{"compound": "α-yttrium dicarbide", "system": "S_{C}, 3.12% S", "method": "HSE06 hybrid DFT", "density of states within about 0.4 eV of the Fermi level [states/eV per atom]": 0.220}
{"compound": "Ti₆WIr₅", "space_group": "Cmmm", "system": "v_{Ir}[0] (site 1 of 3), 36-atom cell, from the pure elements", "method": "HSE06 hybrid DFT", "remark": "doubtful: it includes the strain energy of another functional's geometry", "formation energy [eV]": 2.1}
{"compound": "Sr2PbO4-type Cd₂O₄Sn", "system": "rhenium on the tin site, 1 in every 4 substituted", "method": "HSE06 hybrid DFT", "calculated widest gap near the Fermi level [eV]": 1.049, "calculated gap between filled and empty levels [eV]": 0.332, "net spin moment of the cell [μB]": 3}
{"compound": "ordered Mo₃Sb₀.₅As₀.₅", "space_group": "Pm3̄", "method": "HSE06 hybrid DFT", "calculated band gap [eV]": 0.0}
{"compound": "Ca₃Pd₂Au", "space_group": "Cmmm", "method": "MS-B86bl", "density of states within about 0.2 eV of the Fermi level [states/eV per atom]": 0.298}
{"compound": "ScPd₃Au₃", "space_group": "R3̄", "method": "r2SCAN meta-GGA", "volume [Å³ per atom]": 17}
{"compound": "Au₂Bi₃(0001) surface", "space_group": "P6₃/mmc", "system": "20.0 Å film", "method": "DFT (PBEsol)", "work function [eV]": 4.2}
{"compound": "CoPdNi₁₀", "space_group": "Imm2", "method": "r2SCAN meta-GGA", "lattice constant a [Å]": 2.502, "lattice constant b [Å]": 8.180, "lattice constant c [Å]": 12.87}
{"compound": "Sn₂As₂Te₅", "space_group": "P3̄m1", "system": "S_{Te} (next to 3 As), 1 in 20", "method": "HSE06 hybrid DFT", "remark": "doubtful: it includes the strain energy of another functional's geometry", "substitution energy [eV]": 0.0}
{"compound": "Cs₂KIrH₆(110) surface", "space_group": "Fm3̄m", "system": "6.2 Å film", "method": "r2SCAN meta-GGA", "ionization potential [eV]": 3.1}
{"compound": "SC16 gallium arsenide", "space_group": "Pa3̄", "system": "Be_{Ga}, 1 in 32", "method": "r2SCAN meta-GGA", "calculated gap between filled and empty levels [eV]": 0.000}
{"compound": "Ga7AlTe4Se4", "space_group": "P3m1", "system": "Ge substituting for Ga (site 5 of 7), 1 in 21", "method": "HSE06+D3(BJ)", "remark": "doubtful", "net spin moment of the cell [μB]": 1}